Computed values

According to DFT (r2SCAN), monoclinic Na₂Ni₃P₂O₁₀H₂ (C2/m) has an energy of formation of -1.85 eV per atom.
According to DFT (r2SCAN), half-Heusler BiNiGd has a volume of 22.8 Å³ per atom.